Task: estimate the HSE06 hybrid DFT result for As$_{3}$RbZn$_{4}$ in P4/mmm, tetragonal.
Answer: bulk modulus K at the HSE06 level 35 GPa, elastic shear modulus μ at the HSE06 level 20 GPa and modulus of elasticity (HSE06) 49.8 GPa

Task: estimate the DD-r²SCANH with spin-orbit coupling result for BaIn$_{4}$Se$_{7}$ in Pmn2$_{1}$, orthorhombic.
Answer: DD-r2SCANH minimum direct gap minus fundamental gap 0.00 eV